Computed values

When Rh_Si in 4H-SiC (polytype 4H, site Si_h, q = +1, N_def = 1E20 cm^-3, carrier scattering excluded) is calculated with HSE06 (partly with r2SCAN force constants) + T-matrix and Boltzmann transport (remark: the same calculation in r2SCAN missed its lab check on dopants that give free carriers; the defect's scattering is probably a little low; from a small supercell, whose images affect the defect strongly), the lattice thermal conductivity perpendicular to the c axis at 300 K is 189 W/(m·K) and the lattice thermal conductivity along the c axis at 300 K is 165 W/(m·K).